CsScH2P2O8 (P21/c), +3% uniaxial strain along [100] by r2SCAN → low-frequency dielectric constant 8.2